Calculated properties

| Compound | Space group | Theory | Number of 3p electrons per sulfur atom in filled states | Centre of gravity of the occupied S 3p states with respect to the top of the valence band [eV] | Number of 3p electrons per chlorine atom in filled states | Centre of gravity of the occupied Cl 3p states with respect to the top of the valence band [eV] |
|---|---|---|---|---|---|---|
| sulfur(II) chloride (SCl<sub>2</sub>) | No. 19 | r2SCAN+rVV10 | 3.7 | -3.62 | 5.1 | -3.46 |